DFT results

When Rb$_2$AgLuF$_6$ (Fm$\bar{3}$m) is calculated with HSE06+BSE (remark: doubtful), the lowest direct exciton binding energy is 2.665 eV. In experiments on unstrained La2O3 (P-3m1), the refractive index is 2.03 (at 589 nm). When hexagonal lanthanum(III) oxide (shear strain of +3.6% between the [11$\bar{2}$0] and [1$\bar{1}$00] directions) is calculated with HSE06+BSE (remark: doubtful), the lowest direct exciton binding energy is 0.485 eV and the n$_{BSE}$(589 nm) is 2.201. When lutetium(III) chloride (Pmmn) is calculated with HSE06+BSE (remark: doubtful), the lowest direct exciton binding energy is 1.204 eV, the lowest dipole-allowed exciton energy is 4.332 eV, the optical absorption threshold at 10 per micron is 4.174 eV, the spectral reflectance at 589 nm is 9.824 % and the real refractive index (589 nm) is 1.913. We ran HSE06+BSE on Y6WO12 (R-3) and found that its lowest direct exciton binding energy is 1.058 eV, its spectral reflectance at 589 nm is 13.60 % and its real refractive index (589 nm) is 2.168.